{"compound": "skutterudite cobalt triarsenide", "method": "DFT (r2SCAN)", "bulk modulus [GPa]": 124, "experiment": "bulk modulus = 101 GPa (skutterudite)"}
{"compound": "Tb3Fe5O12 garnet", "method": "DFT (LDA)", "bulk modulus [GPa]": 175}